Simulation summary

compound; symmetry; system; functional; result
AlCoRu; Cmcm; -1.6% (001) biaxial strain; PET-OMat-S (machine-learned potential); "strain energy Es 7.938 meV atom⁻¹; mean in-plane stress σ∥ (positive = tensile) -6.292 GPa"
Ag2Rb2SeTe; P-6m2; -1% (10-10) biaxial strain; r2SCAN+SOC; "strain energy Es 1.003 meV atom⁻¹; mean in-plane stress σ∥ (positive = tensile) -0.508 GPa"
orthorhombic zinc monoarsenide; -; -1.6% uniaxial strain parallel to [010]; DFT (PBEsol); "strain energy Es 1.761 meV atom⁻¹; uniaxial tensile stress (negative in compression) -1.851 GPa"
O8ScV2Y; I-4; -1.5% (001) biaxial strain; PET-MAD-S 1.6 (machine-learned potential); "strain energy Es 4.772 meV atom⁻¹; mean in-plane stress σ∥ (positive = tensile) -4.676 GPa"
MgZnSe2; R-3m; -1.2% biaxial strain in the (10-10) plane; DFT (r2SCAN); "strain energy Es 2.526 meV atom⁻¹; mean in-plane stress σ∥ (positive = tensile) -1.728 GPa"
Ga2InN3; P3m1; (0001) in-plane biaxial strain of +2.4%, no out-of-plane cell relaxation; DFT (r2SCAN); "strain energy Es 17.27 meV atom⁻¹; mean in-plane stress σ∥ (positive = tensile) 8.672 GPa"
CdI2-type hafnium diselenide; -; -1% uniaxial strain parallel to [11-20]; PET-MAD-S 1.6+D3(BJ) (machine-learned potential); "strain energy Es 0.888 meV atom⁻¹; uniaxial tensile stress (negative in compression) -1.145 GPa"
As4IrNiRu2Sr2; C222; -2.4% (010) biaxial strain; PET-OMat-S (machine-learned potential); "strain energy Es 9.386 meV atom⁻¹; mean in-plane stress σ∥ (positive = tensile) -3.291 GPa"
AcH6Rh; R-3m; (0001) in-plane biaxial strain of -3%, no out-of-plane cell relaxation; DFT (r2SCAN); "strain energy Es 10.41 meV atom⁻¹; mean in-plane stress σ∥ (positive = tensile) -5.879 GPa"
MgSe (magnesium selenide); R3m; +0.8% uniaxial strain parallel to [1-100]; DFT (r2SCAN); "strain energy Es 0.252 meV atom⁻¹; uniaxial tensile stress (negative in compression) 0.400 GPa"
Mg3ZnO4; P3m1; +1.5% biaxial strain in the (0001) plane, other dimensions held; DFT (r2SCAN); "strain energy Es 4.909 meV atom⁻¹; mean in-plane stress σ∥ (positive = tensile) 4.533 GPa"
Ag2O6PV; C2/m; +1% (010) biaxial strain; DFT (r2SCAN); "strain energy Es 0.986 meV atom⁻¹; mean in-plane stress σ∥ (positive = tensile) 1.264 GPa"